DFT results

Crystal, Symmetry, Case, Theory, Remark, Result
Si2N2O, Cmc21, "C on N's site next to O on N's site, charge +1, spin 1/2, about C1 symmetry, nucleus: N with 3 Si at 1.69 to 1.74 Å, 2.82 Å from the atom with the most spin", DD-PBE0 on HSE06 geometries, -, isotropic ¹⁴N hyperfine coupling a 7.53 MHz; axial ¹⁴N hyperfine coupling b (A∥ = a + 2b) 1.67 MHz; quadrupole coupling eQVzz/h of ¹⁴N -2.19 MHz; net spin on the atom (in its Voronoi cell) 0.030 electrons
monoclinic gallium sesquioxide, -, "nearest-neighbor N_O–Li_Ga pair, charge 0, spin 1/2, on the O site with 3 Ga at a mean 1.91 Å and the Ga site with 6 O at a mean 2.00 Å, about C1 symmetry, nucleus: N with 1 O at 1.36 Å and 2 Ga at 1.94 to 2.11 Å, part of the defect and with the most spin", r²SCAN on HSE06 geometries, in a test radical the isotropic part was over 25% off the all-electron value, isotropic ¹⁴N hyperfine coupling a 59.5 MHz; axial ¹⁴N hyperfine coupling b (A∥ = a + 2b) 38.5 MHz
wurtzite AlN, P63mc, "Be on Al's site next to Be on Al's site, charge -1, spin 1/2, about Cs symmetry, nucleus: N with 1 Be at 1.73 Å and 3 Al at 1.88 to 1.90 Å, 3.29 Å from the atom with the most spin, mean of 2 alike", DD-PBE0 on HSE06 geometries, -, isotropic ¹⁴N hyperfine coupling a 2.08 MHz; axial ¹⁴N hyperfine coupling b (A∥ = a + 2b) 1.11 MHz; quadrupole coupling eQVzz/h of ¹⁴N -0.36 MHz; net spin on the atom (in its Voronoi cell) 0.018 electrons
h-BN, P63/mmc, "C on N's site next to a vacancy of B, at the measured lattice, charge -1, spin 1/2, about C1 symmetry, nucleus: N with 2 B at 1.47 to 1.59 Å and 1 C at 1.59 Å, 1.59 Å from the atom with the most spin", DFT-HSE06, "a lower, rearranged state exists", isotropic ¹⁴N hyperfine coupling a -2.34 MHz; axial ¹⁴N hyperfine coupling b (A∥ = a + 2b) 3.46 MHz; quadrupole coupling eQVzz/h of ¹⁴N 3.49 MHz; field-gradient asymmetry η 0.24; net spin on the atom (in its Voronoi cell) 0.049 electrons; net s spin on the atom (in its PAW sphere) -0.001 electrons
gallium mononitride, -, "nearest-neighbor Zn_Ga–Mn_Ga pair, charge 0, spin 3/2, about Cs symmetry, nucleus: N with 1 Mn at 1.81 Å, 2 Ga at 1.97 Å and 1 Zn at 2.13 Å, 1.81 Å from the atom with the most spin", r²SCAN on HSE06 geometries, in a test radical the isotropic part was over 25% off the all-electron value, isotropic ¹⁴N hyperfine coupling a -2.82 MHz; axial ¹⁴N hyperfine coupling b (A∥ = a + 2b) -1.68 MHz
hafnium(IV) oxide, Pca2₁, "nearest-neighbor N_O–N_O pair, charge -1, spin 1/2, on the O site with 3 Hf at a mean 2.10 Å and the O site with 4 Hf at a mean 2.18 Å, about C1 symmetry, nucleus: N with 4 Hf at 2.08 to 2.17 Å, part of the defect, 2.77 Å from the atom with the most spin", DFT-HSE06, this charge is never the stable one; the electron may be partly the host's own, isotropic ¹⁴N hyperfine coupling a 8.64 MHz; axial ¹⁴N hyperfine coupling b (A∥ = a + 2b) 3.42 MHz; quadrupole coupling eQVzz/h of ¹⁴N 1.19 MHz; field-gradient asymmetry η 0.30; net spin on the atom (in its Voronoi cell) 0.064 electrons; net s spin on the atom (in its PAW sphere) 0.004 electrons
zinc monoxide, -, "nearest-neighbor S_O–N_O pair, charge 0, spin 1/2, about Cs symmetry, nucleus: N with 4 Zn at 1.97 to 1.98 Å, part of the defect and with the most spin", DD-PBE0 on HSE06 geometries, -, isotropic ¹⁴N hyperfine coupling a 21.4 MHz; axial ¹⁴N hyperfine coupling b (A∥ = a + 2b) 31.6 MHz; quadrupole coupling eQVzz/h of ¹⁴N 4.86 MHz; net spin on the atom (in its Voronoi cell) 0.671 electrons
quartz-type germanium(IV) oxide, -, "nearest-neighbor Y_Ge–N_O pair, charge 0, spin 1, about C1 symmetry, nucleus: N with 1 Ge at 1.87 Å and 1 Y at 2.56 Å, part of the defect and with the most spin", DFT-HSE06, -, isotropic ¹⁴N hyperfine coupling a 16.8 MHz; axial ¹⁴N hyperfine coupling b (A∥ = a + 2b) -22.2 MHz; quadrupole coupling eQVzz/h of ¹⁴N -3.75 MHz; field-gradient asymmetry η 0.04; net spin on the atom (in its Voronoi cell) 1.871 electrons; net s spin on the atom (in its PAW sphere) 0.037 electrons
rutile SnO2, P42/mnm, "N on O's site next to N on O's site, charge +1, spin 1/2, about C1 symmetry, nucleus: N with 1 N at 1.42 Å and 2 Sn at 2.09 to 2.13 Å, part of the defect and with the most spin", PBEsol on HSE06 geometries, this charge is never the stable one, isotropic ¹⁴N hyperfine coupling a 21.2 MHz; axial ¹⁴N hyperfine coupling b (A∥ = a + 2b) 29.1 MHz; quadrupole coupling eQVzz/h of ¹⁴N -3.86 MHz; net spin on the atom (in its Voronoi cell) 0.582 electrons
β-trisilicon tetranitride, -, "Hg_Si center, charge +1, spin 3/2, about C1 symmetry, nucleus: N with 2 Si at 1.71 Å and 1 Hg at 2.15 Å, 3.19 Å from the atom with the most spin", PBEsol on HSE06 geometries, the ground state is unsure, isotropic ¹⁴N hyperfine coupling a 4.92 MHz; axial ¹⁴N hyperfine coupling b (A∥ = a + 2b) 5.67 MHz; quadrupole coupling eQVzz/h of ¹⁴N 2.21 MHz; net spin on the atom (in its Voronoi cell) 0.416 electrons
anatase titanium(IV) oxide, -, "nearest-neighbor Y_Ti–N_O pair, charge +1, spin 1/2, about Cs symmetry, nucleus: N with 1 O at 1.34 Å, 2 Ti at 1.98 to 2.13 Å and 1 Y at 2.42 Å, part of the defect and with the most spin", PBEsol on HSE06 geometries, -, isotropic ¹⁴N hyperfine coupling a 13.3 MHz; axial ¹⁴N hyperfine coupling b (A∥ = a + 2b) 31.0 MHz; net spin on the atom (in its Voronoi cell) 0.611 electrons
hexagonal La2O3, P-3m1, "N on O's site next to Si on La's site, charge +3, spin 1/2, on the O site with 4 La at a mean 2.39 Å, about C1 symmetry, nucleus: N with 1 O at 1.36 Å, 1 Si at 1.82 Å and 2 La at 2.71 to 3.01 Å, part of the defect and with the most spin", DFT-HSE06, -, isotropic ¹⁴N hyperfine coupling a 28.6 MHz; axial ¹⁴N hyperfine coupling b (A∥ = a + 2b) 33.5 MHz; quadrupole coupling eQVzz/h of ¹⁴N -5.13 MHz; field-gradient asymmetry η 0.72; net spin on the atom (in its Voronoi cell) 0.646 electrons; net s spin on the atom (in its PAW sphere) 0.018 electrons
4H-SiC, P63mc, "Ti on Si's site next to interstitial N, 4H polytype, charge 0, spin 1/2, on the quasi-cubic site of Si, about Cs symmetry, nucleus: N with 1 C at 1.34 Å, 1 Si at 1.67 Å and 1 Ti at 1.92 Å, part of the defect and with the most spin", PBEsol on HSE06 geometries, -, isotropic ¹⁴N hyperfine coupling a 10.3 MHz; axial ¹⁴N hyperfine coupling b (A∥ = a + 2b) 20.8 MHz; net spin on the atom (in its Voronoi cell) 0.387 electrons
gallium monoarsenide, -, "nearest-neighbor Se_As–N_As pair, charge 0, spin 1/2, about Cs symmetry, nucleus: N with 4 Ga at 2.04 to 2.07 Å, part of the defect, 2.04 Å from the atom with the most spin", DFT-HSE06, this charge is never the stable one; the cell is far too small for this state, isotropic ¹⁴N hyperfine coupling a 154 MHz; axial ¹⁴N hyperfine coupling b (A∥ = a + 2b) 0.43 MHz; quadrupole coupling eQVzz/h of ¹⁴N -0.14 MHz; field-gradient asymmetry η 0.72; net spin on the atom (in its Voronoi cell) 0.065 electrons; net s spin on the atom (in its PAW sphere) 0.046 electrons